Calculated properties

Calculations on Ni diffusion in bulk hcp Ru with r2SCAN (remark: this method missed its lab check) yield a substitutional nickel energy relative to the most stable nickel state there of 0.00 eV and an energy of the Ni–vacancy pair on the Ru lattice sites above the Ni ground-state configuration there of 2.73 eV.